Calculated properties

Calculations on As_2O≡Ga• near Al2O3 on cation-terminated In0.5Ga0.5As(001) (0.5 Å into the In0.5Ga0.5As from interface 2, the lower cation-terminated (001) face of In0.5Ga0.5As against Al2O3, total charge 0, reaction: Ga-H → bare Ga + H on a nearby anion) with r²SCAN + transition-state theory with a kT/h prefactor (remark: one path at one site in one model; not checked against measurements) yield a log10 k_f (k_f in s⁻¹, ZPE-corrected) at 125 °C of -0.6 and a log10 k_f (k_f in s⁻¹, ZPE-corrected) at 400 °C of 5.2.